ZrCuGe in Pnma, (001) surface, 3.7 Å film / PBEsol / work function Φ 3.56 eV
Fe-Co-Ni compound FeCo₃Ni₂ in P1̄ / EAM (force field) / Debye temperature derived from elastic moduli 404.0 K
D022 VAl₃, As incorporated on the vanadium sublattice (As_V), 1 in 9 / HSE06 / substitution energy 3.57 eV
Ca-Rh-Pt compound Ca₆RhPt in P3̄1c, neutral Rh vacancy (VRh), 32-atom cell, from the pure elements / vdW-DF-cx (remark: doubtful: it includes the strain energy of another functional's geometry) / E_f 0.96 eV
Ba-Mg-In compound Ba₅Mg₄In₄ in C2/m, (101) facet, 4.7 Å film / PBEsol / surface energy γ 0.56 J/m2
Nb4GaC2 in R-3m / r²SCAN+SOC / D(E) averaged from about 0.4 eV below to about 0.4 eV above E_F 0.424 states/eV per atom
Sn₂TeS₆ in P3̄1m, Cl incorporated on the S sublattice (ClS), 1 in 18 / HSE06+D3(BJ) / calculated maximum gap around the Fermi energy 1.351 eV / calculated energy gap between occupied and unoccupied states 0.000 eV
BaRhSbO₆ in P312 / optB88-vdW (remark: doubtful: it includes the strain energy of another functional's geometry) / formation enthalpy -1.63 eV atom⁻¹
Ti2S3 in R-3, Cl substituting for S, 1 in 18 / r²SCAN+SOC / D(E) averaged from about 0.4 eV below to about 0.4 eV above E_F 0.615 states/eV per atom
GeSi₅ in R3, neutral Ge on the Si site (GeSi) (site 6 of 6), 48-atom cell, Si-rich / SevenNet-l3i5 (machine-learned potential) / E_f -0.19 eV
Mg-Rh compound Mg₂Rh in I4/mcm / r2SCAN / a-axis lattice constant 6.147 angstrom / c 5.839 angstrom
Y-Zn-Al compound Y₃Zn₂Al₇ in C2/m / PBEsol / D(E) averaged from about 0.4 eV below to about 0.4 eV above E_F 0.361 states/eV per atom
PtNiAl2 in Fm-3m / PBEsol / lowest optical phonon frequency at Γ (imaginary shown as negative) 120.8 cm^-1
C14 Laves phase KAg₂(101̄0), 14.9 Å film / HSE06 (remark: doubtful) / work function Φ 2.30 eV
Ir-Cu compound Ir₈Cu in I4/mmm, (100) facet, 12.1 Å film / BEEF-vdW (remark: doubtful: it includes the strain energy of another functional's geometry) / surface energy γ 2.86 J/m2
magnesium zinc aluminum germanide Mg₃ZnAl₃Ge₂ in P6̄2m, (101̄0) facet, 17.5 Å film / r²SCAN-L (remark: doubtful: it includes the strain energy of another functional's geometry) / surface energy γ 0.71 J/m2
TaRh2Al in P4/mmm, (110) surface, 8.1 Å film / PBEsol / work function Φ 4.67 eV
magnesium zinc chromium nitride MgZn₂CrN₄ in Pmn2₁, Ga incorporated on the Zn sublattice (GaZn), 1 in 8 / r2SCAN / calculated maximum gap around the Fermi energy 1.071 eV / calculated energy gap between occupied and unoccupied states 0.000 eV
yttrium platinum arsenide YPt₃As in I4mm, (100) facet, 10.0 Å film / HSE06 / work function Φ 3.96 eV
Ti₇C₂N₅ in R3̄m, O incorporated on the N sublattice (ON) (site 2 of 3), 20% O / HSE06 / D(E) averaged from about 0.4 eV below to about 0.4 eV above E_F 0.329 states/eV per atom
Nb₂Pt₂Se₃STe₄, 2D slab / rSCAN (remark: doubtful: it includes the strain energy of another functional's geometry) / enthalpy of mixing from the two-dimensional end members NbPtSe₂Te₂ and NbPtS₂Te₂ of the same structure type -5.604 meV/atom
EuZnSbF, slab model of the (100) surface, about 8 Å thick / r2SCAN / valence band maximum below the vacuum level 2.92 eV
CaMg6La in P-6m2, neutral Mg-on-La antisite, 48-atom cell, from the pure elements / PBEsol / E_f 0.50 eV
LiCe₂O₃H in Immm / PBEsol / net magnetization 0.22 Bohr magnetons per atom